Computed values

Within PBEsol+DMFT, trigonal LaNiO$_6$Cl [No. 149] (remark: not the ground state) is found to have a highest long-lived on-site d-electron moment in the paramagnetic (PM) phase of 1.843 μ_B and a largest instantaneous d-electron local moment of 1.895 μ_B.

Within PBEsol+DMFT, In2Ga2ZnCuO8 [Pm] is found to have a highest long-lived on-site d-electron moment in the paramagnetic (PM) phase of 0.927 μ_B and a largest instantaneous d-electron local moment of 0.967 μ_B.

rhombohedral Ag$_3$CuBr$_8$ [No. 166] (at 2 GPa) was studied in PBEsol+DMFT, where its highest long-lived on-site d-electron moment in the paramagnetic (PM) phase equals 0.004 μ_B, its largest instantaneous d-electron local moment equals 0.219 μ_B and its mass enhancement factor equals 1.000.

hexagonal Hf$_3$Ti$_3$CoSeS [No. 174] was studied in PBEsol+DMFT, where its highest long-lived on-site d-electron moment in the paramagnetic (PM) phase equals 0.110 μ_B, its largest instantaneous d-electron local moment equals 1.615 μ_B and its mass enhancement factor equals 1.144.

Within PBEsol+DMFT, trigonal SnHfMoS$_6$ [No. 156] is found to have a highest long-lived on-site d-electron moment in the paramagnetic (PM) phase of 0.430 μ_B, a largest instantaneous d-electron local moment of 1.911 μ_B and a mass enhancement factor of 1.394.

B11 TiAu [No. 129] was studied in PBEsol+DMFT, where its highest long-lived on-site d-electron moment in the paramagnetic (PM) phase equals 0.087 μ_B, its largest instantaneous d-electron local moment equals 1.658 μ_B and its mass enhancement factor equals 1.153.

rhombohedral Na$_3$VTe$_4$ [No. 160] (at 4.5 GPa) was studied in PBEsol+DMFT, where its highest long-lived on-site d-electron moment in the paramagnetic (PM) phase equals 0.187 μ_B, its largest instantaneous d-electron local moment equals 1.879 μ_B and its mass enhancement factor equals 1.175.

tetragonal Zr$_4$WMn$_5$ [No. 123] was studied in PBEsol+DMFT, where its highest long-lived on-site d-electron moment in the paramagnetic (PM) phase equals 0.808 μ_B, its largest instantaneous d-electron local moment equals 2.071 μ_B and its mass enhancement factor equals 1.508.

orthorhombic Ni$_2$MnFe [No. 25] was studied in PBEsol+DMFT, where its highest long-lived on-site d-electron moment in the paramagnetic (PM) phase equals 2.947 μ_B and its largest instantaneous d-electron local moment equals 3.276 μ_B.

Within PBEsol+DMFT, monoclinic Ag$_2$Li$_2$RhO$_4$ [No. 12] is found to have a highest long-lived on-site d-electron moment in the paramagnetic (PM) phase of 0.211 μ_B, a largest instantaneous d-electron local moment of 1.178 μ_B and a mass enhancement factor of 1.075.

orthorhombic Cu$_2$MoSe$_4$ [No. 42] was studied in PBEsol+DMFT, where its highest long-lived on-site d-electron moment in the paramagnetic (PM) phase equals 0.000 μ_B and its largest instantaneous d-electron local moment equals 1.754 μ_B.

tetragonal CaCrO$_2$ [No. 123] (on the lattice of CaCuO2) was studied in PBEsol+DMFT, where its highest long-lived on-site d-electron moment in the paramagnetic (PM) phase equals 3.725 μ_B and its largest instantaneous d-electron local moment equals 3.814 μ_B.